the CaZnIn4(110) surface (#63) (8.6 Å slab) was studied in HISS (remark: doubtful), where its density of states within about 0.2 eV of the Fermi energy equals 0.310 states/eV per atom.